HSE06@PBE gives Al2O3 (aluminum oxide) (R3m) a theoretical E_g of 6.07 eV. In the lab, Al2O3 (phase not stated) shows a band gap of 8.8 eV (direct).